Bi3Pd12Pt (#123), neutral Pt_Pd (site 3 of 5), 32 atoms/cell by r²SCAN+SOC -> D(E) averaged from about 0.4 eV below to about 0.4 eV above E_F 0.697 states/eV per atom
W3Te4 (R-3), (0001) surface, 7.8 Å film by HSE06 -> ionization energy 4.7 eV
Al2AgLiS4 (#121) by PBEsol+D3(BJ) -> theoretical largest E_g near the Fermi energy 2.225 eV, theoretical highest occupied to lowest unoccupied eigenvalue gap 2.225 eV
Sc2ZrN3 (P-3m1), (11-20) surface, 9.5 Å film by PBEsol -> surface formation energy 3.0 J/m2
MoK2O2S2(001) slab (#15), film thickness 8.2 Å by HSEsol+SOC -> CBM depth below vacuum 3.1 eV
NiFe3Mn (#160) by PBEsol (remark: doubtful) -> enthalpy of formation 0.0 eV per atom
Y4SiSeS2 (#10), neutral V_Se, supercell size: 32 atoms, reference: pure elements by rev-vdW-DF2 (remark: doubtful: it includes the strain energy of another functional's geometry) -> E_form 4.3 eV
NiRuGeSi(001) slab (#4), film thickness 4.6 Å by r²SCAN -> D(E) averaged from about 0.2 eV below to about 0.2 eV above E_F 0.377 states/eV per atom
NiPt2Co(110) slab (#25), film thickness 6.5 Å by PET-OMat-S (machine-learned potential) -> surface formation energy 1.7 J/m2
Pd2PtCo3(100) slab (#12), film thickness 16.4 Å by HSE06 -> D(E) averaged from about 0.2 eV below to about 0.2 eV above E_F 0.338 states/eV per atom, spin polarization near the Fermi level -25.14 %, largest atomic spin magnetic moment 2.398 Bohr magnetons
Sc2SiSe(10-10) slab (#166), film thickness 10.9 Å by HSE12s -> theoretical energy band gap 0.0 eV
YAgCu (I4mm), (110) surface, 7.5 Å film by OFR2 -> work function Φ 3.4 eV
NiPt2Ru3(11-20) slab (#156), film thickness 6.8 Å by HSE06 -> D(E) averaged from about 0.2 eV below to about 0.2 eV above E_F 0.780 states/eV per atom
Cd2Ge2P3As (#5) by PBEsol -> incompressibility 70 GPa
Au2IrSc (#123), La_Sc, substituted fraction x = 1/8 by r²SCAN -> D(E) averaged from about 0.4 eV below to about 0.4 eV above E_F 0.186 states/eV per atom
TaRh (P4/nmm) by PBEsol (remark: without LO-TO splitting) -> top zone-centre optical mode 200 cm⁻¹
NbAu2 (P6/mmm) by PBEsol -> D(E) averaged from about 0.2 eV below to about 0.2 eV above E_F 0.313 states/eV per atom, average v_F 6.238 10⁵ m/s
HfTaSe2Te2 (C2/m), sheet, 1 layer by HSE06+D3(BJ) -> theoretical energy band gap 0.0 eV
In6PSb5 (#5) by PBEsol -> incompressibility 46 GPa
Ni4MgSb (#216), In_Mg, substituted fraction x = 1/4 by PBEsol+DMFT -> maximum PM-phase persistent d-shell moment 0.142 Bohr magnetons, maximum instantaneous local moment of a d shell 0.997 Bohr magnetons
AlFe4W (#216), Ga_Al, substituted fraction x = 1/4 by v2-sregTM -> D(E) averaged from about 0.4 eV below to about 0.4 eV above E_F 0.797 states/eV per atom, spin polarization near the Fermi level -6.23 %, net magnetic moment of the simulation cell (spin only) 26.18 Bohr magnetons, largest atomic spin magnetic moment 1.822 Bohr magnetons
CaMgAgGa (F-43m), (110) surface, 9.8 Å film by r²SCAN+SOC -> work function Φ 3.1 eV
CrW2MoTa2N6 (#12) by PBEsol -> D(E) averaged from about 0.4 eV below to about 0.4 eV above E_F 0.419 states/eV per atom, formation energy referenced to the C2/m phases of Ta2Mo3CrN6 and Ta2W3CrN6 2.711 meV/atom
κ-Mo4Zr9O3, S_O, substituted fraction x = 1/6 by HSE06 -> D(E) averaged from about 0.4 eV below to about 0.4 eV above E_F 0.471 states/eV per atom